Calculated properties

We ran r2SCAN+rVV10//rev-vdW-DF2 on the reaction SiClN(C(CH3)(NCH3))(CH3)* → Me-amd* + SiCl* on Ni/Si-terminated NiSi(111) (Me-amd: N,N'-dimethylacetamidinate) (remark: not checked against measurements) and found that its Δ_rE for separately adsorbed species is -1.00 eV.
We ran r2SCAN meta-GGA on an added nitrogen atom in amorphous W2N (in one cell, at the most stable site, with nearby atoms W 2.10, W 2.12, W 2.12, W 2.16, W 2.21, W 2.22 Å away) (remark: a learned potential made the glass) and found that its vibration frequency of the softest of the three nitrogen modes in a static host is 468 cm^-1, its N vibrational frequency (host atoms fixed, middle of three modes) is 490 cm^-1 and its ν_max of the three N modes (host fixed) is 555 cm^-1.
We ran PBE0-D3(BJ) on gaseous Al(dmamp)3 (dmamp: 1-dimethylamino-2-methyl-2-propoxo) and found that its shortest Al–O bond distance between the central atom and a ligand is 1.719 Å, its longest Al-O bond length, centre to ligand is 1.764 Å, its shortest Al–N bond distance between the central atom and a ligand is 2.137 Å, its longest Al-N bond length, centre to ligand is 4.465 Å, its intrinsic atomic orbital charge on the central Al is 1.22 e and its Q_Bader of the central Al is 2.54 e.
We ran HISS on a Si dangling bond (backed by one Ge, one O and one Si) with added O near the interface of HfO2/SiO2 on Si0.75Ge0.25(001) strained to Si (distance into Si0.75Ge0.25 from interface 1: 0.6 Å (upper (001) face of Si0.75Ge0.25, SiO2 overlayer)) (remark: one site in one model; the site was built around H, so may be tight; a lower structure may be missing; not checked against measurements) and found that its oxygen binding energy (positive when bound, relative to the free atom) for a charge-conserving reaction at q = 0 is 5.12 eV.
When the reaction Sn* + 4 F* + 2 HCl(g) → Sn vacancy + SnF2Cl2(g) + 2 HF(g) at a top Sn atom (originally bonded to 6 F) on SnF4(001) surface (surface unit cell of 1.65 nm²) is calculated with ωB97M-V//r2SCAN+rVV10 (remark: r2SCAN+rVV10 missed its lab check on which materials etch), the overall reaction energy per atom removed is 3.45 eV.
When the F_O–H_i complex in corundum (Al2O3) (charge -1, spin 1/2, about C1 symmetry, nucleus: Al with 1 H at 1.58 Å and 5 O at 1.88 to 2.15 Å, 3.6 Å from the atom with the most spin) is calculated with r2SCAN on HSE06 geometries (remark: this charge is never the stable one), the quadrupole coupling constant C_Q(²⁷Al) is -14.3 MHz and the integrated spin magnetization in the atom's Voronoi volume is 0.041 electrons.
We ran r2SCAN meta-GGA on the point defect Ar_i in tetragonal ZrO2 (remark: this charge state isn't settled) and found that its nearest-neighbor Ar-O distance (charge state -2) is 2.42 Å.
When Al(CH3CH(CH2)CH3)2(ad) + RhCl(CO)2(ad) → Al(CH3CH(CH2)CH3)2Cl(ad) + Rh(CO)2(ad) on RhAl(110) (Al/Rh-terminated) is calculated with harmonic transition-state theory on RPBE//rev-vdW-DF2 (remark: an adsorbate has partly split), the log10 of the reverse rate constant in s⁻¹ at 300 °C, per site at unit coverages is 2.5.
We ran r2SCAN meta-GGA on an In atom (neighbours O at 2.12, 2.14, 2.15, 2.32, 2.40 and 2.45 Å; nearest metal Zn at 2.94 Å; 4.39 Å from the defect) at an O vacancy (charge +1; the missing O was bonded to 3 In; nearest metals In at 2.0 Å, In at 2.1 Å, In at 2.9 Å, In at 3.2 Å and In at 3.7 Å) in amorphous In-Zn-O with In:Zn = 2:1 (remark: a learned potential made the glass; it may ionize in a larger cell; this form is never the stable one in HSE06) and found that its s-orbital spin population in the atom's PAW sphere is 0.005 electrons, its p spin population ρ_p inside the atom's PAW sphere is 0.001 electrons and its on-site d spin population (PAW sphere) is 0.000 electrons.
We ran B2GP-PLYP-D3(BJ)//ωB97X-D3(BJ) on gaseous CrOCl2 (name: dichlorooxochromium) (remark: not checked against measurements) and found that its vertical detachment energy of the anion is 4.09 eV.
We ran HSE06 hybrid DFT on the point defect Ru_Hf in baddeleyite-type HfO2 (total spin moment of 0 μB in the -2 charge state and 1 μB in the -3 charge state) (remark: a lower electronic state was found; one charge is never the lowest (negative U); such values missed their lab check) and found that its relaxation energy in charge state -2, from the equilibrium geometry of charge state -3 is 2.61 eV.
When the manganese impurity at a Σ13 (431)/[-111] symmetric tilt grain boundary in face-centered cubic copper (1.02 solutes per nm² of boundary) is calculated with r2SCAN meta-GGA (remark: this method missed its lab check), the segregation energy at the most favorable segregation site, referenced to the lowest-energy bulk Cu site (negative means segregation is favorable) is -0.43 eV.
When the gas-phase dissociative ionization e⁻ + SeS2 → SeS⁺ + S + 2 e⁻ is calculated with PBE0-D3(BJ)//ωB97X-D3(BJ) (remark: not checked against measurements), the E_th (thermochemical, 0 K) is 11.66 eV.
We ran r2SCAN+rVV10 on wurtzite GaN with 4.17% Sb on the cation sublattice (relaxed lattice parameters and positions (zero stress), one Ga46Sb2N48 SQS, no configurational averaging) and found that its mass per unit volume is 6.186 g/cm³, its effective polar phonon frequency perpendicular to c is 490 cm^-1 and its ω_eff,∥ of the polar phonons (∥ c) is 473 cm^-1.
We ran optB88-vdW//rev-vdW-DF2 on the reaction CH2OH* → HCHO* + H* on Ru/Si-terminated CsCl-type RuSi(110) (remark: the same calculation in rev-vdW-DF2 missed its lab check) and found that its barrier height from the adsorbed reactant to the transition state is 0.64 eV.
We ran LAK on r2SCAN geometries on an O atom (bonded to 1 In, 1 Ga and 1 Zn; 3.27 Å from the defect) at interstitial H (charge +1; as a hydroxyl; nearest metals Ga at 2.4 Å, Zn at 2.7 Å, Zn at 2.9 Å, Zn at 2.9 Å and Ga at 3.1 Å) in low-density a-InGaZnO4 model with ρ = 5.24 g·cm⁻³ (remark: such values missed their lab check; a learned potential made the glass) and found that its NQCC C_Q for ¹⁷O is 4.69 MHz.